| crystal | method | equilibrium interface separation deq [angstrom] |
|---|---|---|
| Cu3Au(111) on SiC(110) (zinc blende structure) | r2SCAN+rVV10 | 1.96 |